Simulation summary

HSE06 on r2SCAN geometries predicts that an O vacancy (charge +1; the missing O was bonded to 3 In; nearest metals In at 2.2 Å, In at 2.3 Å, In at 3.0 Å, Zn at 3.2 Å and In at 3.7 Å) in InGaZnO₄ (amorphous, low density, 4.75 g/cm³) (remark: not checked against measurements; a learned potential made the glass; this form is never the stable one in HSE06) has a standard deviation of the whole ESR pattern from In, Ga and H hyperfine splittings of 278.0 mT, a standard deviation of the whole ESR pattern from In, Ga and H hyperfine splittings (without the nucleus that adds most) of 166.7 mT and a participation ratio of the spin (as a share of a cell of about 170 atoms) of 0.062.